Within DFT (LDA), the (11-20) surface of Zn2SSe (space group R3m) (5.8 Å film) is found to have an E_vac − E_CBM of 3.96 eV. Within PBE0@PBE, a (112̄0) slab of K₄ZnAs₂ (space group R3̄m) (5.7-Å-thick slab) is found to have an E_vac − E_CBM of 1.18 eV. Within DFT-PBE, a (112̄0) slab of GaAlPSb (space group P3m1) (4.1-Å-thick slab) is found to have an E_vac − E_CBM of 3.82 eV. A (100) slab of Hg₅Se₄Te (space group I4̄m2) (4.4-Å-thick slab) was studied in PBEsol+D3, where its E_vac − E_CBM equals 3.96 eV. A (112̄0) slab of InGaAs₂ (space group P3m1) (6.3-Å-thick slab) was studied in HSE03, where its E_vac − E_CBM equals 4.21 eV. Within DFT-PBEsol, a (101̄0) slab of wurtzite SiGe (slab thickness 10.1 Å, H-passivated) is found to have an E_vac − E_CBM of 3.64 eV. A (001) slab of B1 magnesia (6.2-Å-thick slab) was studied in HSE06@PBE, where its E_vac − E_CBM equals 1.37 eV. In experiments on MgO (Fm-3m), the electron affinity is 1 eV. Within PBE+D4, a (101̄0) slab of zinc telluride (ZnTe) (space group P6₃mc) (8.7-Å-thick slab) is found to have an E_vac − E_CBM of 3.75 eV. Experiment gives ZnTe (F-43m) an electron affinity of 3.5 eV (300 K). Within DFT (LDA), the (11-20) surface of NaNCO (space group R3m) (8.6 Å film) is found to have an E_vac − E_CBM of 1.88 eV. A film, in (110) orientation, of indium(III) phosphide (InP) (thickness of about 10 Å, with substitution of the outermost P by N) was studied in DFT-PBEsol, where its E_vac − E_CBM equals 4.66 eV. The (010) surface of karrooite (MgTi2O5) (space group Cmcm) (9.8 Å film) was studied in DFT-PBEsol, where its E_vac − E_CBM equals 5.15 eV. Within DFT-PBEsol, a (112̄0) slab of MgHg₂S₃ (space group P3m1) (8.2-Å-thick slab) is found to have an E_vac − E_CBM of 4.54 eV. A (112̄0) slab of PbCdSeTe (space group R3m) (4.4-Å-thick slab) was studied in DFT-PBE, where its E_vac − E_CBM equals 3.22 eV. A (0001) slab of beta-germanium(IV) nitride (space group P6₃/m) (6.1-Å-thick slab) was studied in DFT (LDA), where its E_vac − E_CBM equals 5.31 eV. A (100) slab of rutile (titania) (11.6-Å-thick slab) was studied in DFT-PBE, where its E_vac − E_CBM equals 5.55 eV. Experimentally, TiO2 (rutile, P42/mnm) has an electron affinity of 3.9 eV (approximate). The (11-20) surface of MgHgZnS3 (space group P3m1) (7.9 Å film) was studied in DFT-PBE, where its E_vac − E_CBM equals 3.92 eV. A 2D form of indium(II) selenide (InSe) was studied in PBE+D3(BJ), where its E_vac − E_CBM equals 3.79 eV. Within PBE0@PBE, the (0001) surface of corundum-type In2O3 (space group R-3c) (9.8 Å film) is found to have an E_vac − E_CBM of 4.66 eV. When In2O3 (Ia-3) is measured, the electron affinity is 4.45 eV. A (112̄0) slab of NaInSe₂ (space group R3̄m) (4.0-Å-thick slab) was studied in DFT (LDA), where its E_vac − E_CBM equals 3.65 eV. A sheet of BN (space group P-6m2) (3 layers) was studied in DFT (r2SCAN), where its E_vac − E_CBM equals 1.00 eV. As measured, BN (cubic, F-43m) has an electron affinity of -0.3 eV. A (112̄0) slab of Na₂ClBr (space group R3̄m) (4.0-Å-thick slab) was studied in DFT (LDA), where its E_vac − E_CBM equals 2.37 eV. Within MS2, a (112̄0) slab of AlGaMgO₄ (space group R3m) (6.3-Å-thick slab) is found to have an E_vac − E_CBM of 3.42 eV. A (001) slab of caesium triiodide (CsI₃) (space group Pnma) (5.0-Å-thick slab) was studied in DFT-PBEsol, where its E_vac − E_CBM equals 3.86 eV. A (001) slab of KSbO₂ (space group C2/c) (9.2-Å-thick slab) was studied in hybrid DFT (HSE06), where its E_vac − E_CBM equals 2.17 eV.